{"formula": "gas-phase dissociation SnCl4(NHMe2) → SnCl3(NHMe2) + Cl", "xc": "B2GP-PLYP-D3(BJ)//ωB97X-D3(BJ)", "remark": "not checked against measurements", "bond cleavage energy at 0 K [eV]": 3.31}
{"formula": "SiOₓ (amorphous, x = 1.5, cell formula Si44O66)", "case": "one H2O molecule, at one cell's bottleneck, in a ring of 8 Si and 6 O atoms, centred 2.11 Å from the nearest atom of the undisturbed glass, closest contact H to O 1.64 Å, at the transition state", "xc": "r2SCAN+rVV10", "remark": "the glass is a bond-switching model", "7th largest harmonic wavenumber of the guest species with the host immobilized [cm⁻¹]": 340, "8th largest harmonic wavenumber of the guest species with the host immobilized [cm⁻¹]": 320}
{"formula": "rutile cell of 8 TiO2 formula units in which germanium replaces 1 of the titanium atoms", "case": "(110) film clamped to the lattice of SnO2, space group P1", "xc": "r2SCAN+rVV10", "remark": "not checked against measurements; for one orientation of the dopants", "average bond length at the Ti sites [angstrom]": 1.938, "minimum Ti bond distance d_min [angstrom]": 1.755, "effective coordination number (ECoN) of Ti": 4.8, "Δr_max(Ti) from the ideal site [angstrom]": 0.37, "average bond length at the Ge sites [angstrom]": 1.954, "minimum Ge bond distance d_min [angstrom]": 1.919}
{"formula": "amorphous Ga2O3", "case": "O atom (neighbours Ga at 1.88 Å (which has 4 O), Ga at 1.88 Å (4 O), Ga at 1.96 Å (5 O)), defect-free, quenched sample 2, 1 eV broadening, energy scale calibrated to ZnO's measured peak", "xc": "r2SCAN with half a core hole", "remark": "not checked against measurements; a learned potential made the glass", "oxygen K-edge photoabsorption cross section at peak 1 of 3 [Mb]": 1.11, "O K-edge XAS peak cross-section (peak 2 of 3) [Mb]": 1.37, "maximum cross-section of the 3rd of 3 peaks in the O K-edge absorption spectrum [Mb]": 0.37}
{"formula": "dissociative (e,2e) reaction of gas-phase SbI yielding Sb⁺ and atomic I", "xc": "PBE0-D3(BJ)//ωB97X-D3(BJ)", "remark": "not checked against measurements; an atom's spin-orbit lowering may be too small", "thermochemical reaction threshold ΔE(0 K) [eV]": 10.92}
{"formula": "the gas-phase reaction TaBr5 + HF → TaFBr4 + HBr", "xc": "ωB97M(2)//PBE0-D3(BJ)", "remark": "not checked against measurements; the reactants first form a complex; the barrier from the reactants' complex may be much higher", "enthalpy of activation at 298 K (one step, relative to separated reactants) [kJ/mol]": 3.8}
{"formula": "interstitial F at the coincidence interface of Al-terminated θ-CuAl2(001) with two sheets of graphene", "case": "most stable interstitial site, one solute atom per 1.08 nm², matched at 3:20 surface cells, rotated by 15°, graphene strained by 3.5% and -0.4%", "xc": "r2SCAN+rVV10", "remark": "not checked against measurements; an idealized interface, with no sites tried inside the graphene", "segregation energy relative to an interstitial site in bulk CuAl2 (negative = favourable) [eV]": -1.35}
{"formula": "LiAg2Al", "sg": "Fm-3m", "case": "r2SCAN structure", "xc": "HSE06 + Boltzmann transport with a constant relaxation time", "remark": "the same calculation in r2SCAN missed its lab check on Hall coefficients for a constant mean free path", "low-field Hall coefficient R0 at T = 295 K [×10⁻¹⁰ m³/C]": 0.442}
{"formula": "a-InGaZnO4 at a low density of 5.24 g/cm³", "case": "O atom (bonded to 1 In, 2 Ga and 1 Zn at 1.81 to 2.63 Å), defect-free, quenched sample 1", "xc": "r2SCAN meta-GGA", "remark": "such values missed their lab check; a learned potential made the glass; the sign means little, as η is near 1", "¹⁷O QCC (C_Q) [MHz]": 2.96, "asymmetry parameter of the nuclear quadrupole interaction": 0.98}
{"formula": "aqueous oxidation of the Si-H bond of Si(OSiH3)3-H (a cluster model of silicon's native oxide) by HOCl", "case": "3 further explicit waters, etchant at 1 mol/L, multistep oxidation", "xc": "ωB97M-V/C-PCM//B3LYP-D4", "remark": "this method missed its lab check", "Gibbs energy change ΔG for forming the prereaction complex from the separated reactants at 25 °C [kJ/mol]": 35.1, "relative Gibbs energy of the intermediate adduct (25 °C, separated reactants taken as zero) [kJ/mol]": 84.7, "Gibbs energy of the second transition state relative to the separated reactants (H-O forms, Si-H breaks and O-Cl breaks, 25 °C) [kJ/mol]": 133.4, "product-complex free energy at 25 °C, referenced to the free reactants [kJ/mol]": -350.8}
{"formula": "CHNH* → CH* + NH* on Si-terminated PtSi(011) (b < a < c)", "xc": "optB88-vdW//rev-vdW-DF2", "remark": "the same calculation in rev-vdW-DF2 missed its lab check", "activation energy (Ea) relative to the adsorbed reactant state [eV]": 1.99}
{"formula": "a 6-atom In cluster on W(110)", "case": "lowest flat-lying form", "xc": "r2SCAN+rVV10", "minimum In–In distance within the cluster [angstrom]": 2.95, "nearest-neighbor distance to a surface W atom [angstrom]": 2.77, "cluster charge by Bader (QTAIM) partitioning [e]": 0.20, "total Hirshfeld spin moment of the cluster [μB]": 0.0, "cluster–support adhesion energy, E_adh (gas-phase cluster fixed in the adsorbed geometry as reference, positive for binding) [eV]": 13.77}
{"formula": "H-terminated Si(111) (one H per surface Si atom)", "case": "band of the bend of SiH bonded to three Si (10 modes per cell) at the reacting site before the step Si-H* + Hf(NEtMe)4 → Si-Hf(NEtMe)3* + HNEtMe, 1.2 nm² cell", "xc": "GGA-PBEsol", "remark": "not checked against measurements", "infrared intensity I⊥ (per cell, field perpendicular to the surface plane) [km/mol]": 0.0}
{"formula": "a-SiO2 with CH3 bonded to surface Si at 4.1 groups/nm²", "case": "Xe atom (no bond to the surface) of reacted XeF2 (split into Xe (with no bond to the surface), CH3F (with CH3 from the slab, with no bond to the surface) and F (on Si)), coverage 0.69 per nm²", "xc": "PBEsol ΔSCF on r2SCAN+rVV10 geometries", "remark": "not checked against measurements; one small patch, and a learned potential made the glass; other products may be lower", "ΔEB(Xe 3d5/2) relative to Xe bound to 2 F in XeF2(g) [eV]": -4.39}
{"formula": "gas-phase reaction GaMe2(OiPr) + NH3 → GaMe(NH2)(OiPr) + CH4", "xc": "ωB97M-V//PBE0-D3(BJ)", "remark": "not checked against measurements", "ΔrH(298 K) [kJ/mol]": -49.4, "Gibbs free energy of reaction at 298 K and 1 bar [kJ/mol]": -48, "Gibbs free energy of reaction at 500 K and 1 bar [kJ/mol]": -48, "Gibbs free energy of reaction at 700 K and 1 bar [kJ/mol]": -47}
{"formula": "PdTl2", "sg": "I4/mcm", "case": "r2SCAN structure", "xc": "r2SCAN meta-GGA", "specific Sharvin conductance, (001) plane [×10¹⁵ S/m²]": 0.453, "specific Sharvin conductance, (100) plane [×10¹⁵ S/m²]": 0.521, "specific Sharvin conductance, (110) plane [×10¹⁵ S/m²]": 0.501, "specific Sharvin conductance, (101) plane [×10¹⁵ S/m²]": 0.473, "specific Sharvin conductance, (111) plane [×10¹⁵ S/m²]": 0.498}
{"formula": "loss of one H atom from adsorbed CH3C(CH2)CH3 to the surface, forming CH3C(CH2)CH2* and H*, on Al-terminated CuAl2(001) (θ phase)", "xc": "RPBE//rev-vdW-DF2", "activation energy (Ea) relative to the adsorbed reactant state [eV]": 1.02, "apparent activation barrier, referenced to the gas-phase reactant [eV]": 0.90}
{"formula": "TaP", "sg": "I41md", "xc": "r2SCAN+rVV10//rev-vdW-DF2", "remark": "not checked against measurements", "harmonic formation enthalpy at 298 K relative to solid Ta and black P [eV/atom]": -1.043}
{"formula": "model structure 2 for the SiO2-on-Si(001) system", "case": "O atom (bonded to 2 Si at 1.61 to 1.65 Å with an angle of 149°; 3.4 Å from the defect's centre; 0.6 Å into the amorphous SiO2 from the interface) at a Si dangling bond (backed by three Si, a centre of the Pb family) (charge -1; 0.9 Å into the Si from the interface) in a stack", "xc": "HSE06 ΔSCF", "remark": "atoms' shifts narrowly missed their lab check; one small model of the interface", "O 1s core-level shift relative to the same atom in the defect-free structure [eV]": -0.66}
{"formula": "elementary step AlH3(N(CH3)3)* → AlH2(N(CH3)3)* + H* over the Rh(111) slab", "xc": "r2SCAN+rVV10//rev-vdW-DF2", "remark": "this method puts whole depositions too far uphill; the slab's lower magnetic state isn't used", "ΔE_rxn (species adsorbed separately) [eV]": -0.08}
{"formula": "substitutional Mg on the Cu site in amorphous Cu50Ta50", "case": "mean over sites", "xc": "PBEsol on r2SCAN geometries", "remark": "not checked against measurements; a learned potential made the glass; only 2 sites gave a value", "formation energy of the substitutional atom, bulk Mg and Cu references [eV]": 0.81}
{"formula": "gaseous Ge(OEt)", "case": "name: ethoxogermanium", "xc": "ωB97M-V//ωB97X-D3(BJ)", "Ge 4p contribution to the orbital occupied by the extra electron at the optimized anion geometry [%]": 90, "O 2p contribution to the orbital occupied by the extra electron at the optimized anion geometry [%]": 8, "√⟨r²⟩ of the excess-electron orbital at the anion's equilibrium structure [angstrom]": 2.1}
{"formula": "isolated neutral B–Al diatomic system", "case": "lowest electronic state found", "xc": "scalar-relativistic r2SCAN", "E_HOMO at R = 0.3 Å [eV]": -5.53, "E_HOMO at R = 0.35 Å [eV]": -5.45, "E_HOMO at R = 0.4 Å [eV]": -5.49, "E_HOMO at R = 0.45 Å [eV]": -5.61, "E_HOMO at R = 0.5 Å [eV]": -5.77, "E_HOMO at R = 0.6 Å [eV]": -6.18}
{"formula": "wurtzite CdSe", "case": "Ag on the Cd site (AgCd)", "xc": "r2SCAN+rVV10 with HSE06 band edges", "remark": "a further charge may be stable; this method missed its lab check", "most positive stable charge [e]": 0.00, "lowest stable charge state [e]": -1}